First-principles data

[AM05] tetragonal RbBe4As3 (rubidium beryllium arsenide) in No. 123 (remark: without LO-TO splitting): highest optical phonon frequency at Γ = 553 cm^-1
[r²SCAN] orthorhombic ordered Mg0.25Zn0.5Hg0.25Se in No. 42: total energy with respect to the I-4-ordered phase = 6.716 meV per atom
[LDA+SOC] orthorhombic CaLu3Se4 (calcium lutetium selenide) in No. 65: N(E) within ~0.2 eV of EF = 0.420 states/eV per atom
[WC] trigonal Mg2Ti4CN in No. 164: calculated bandgap energy = 0.00 eV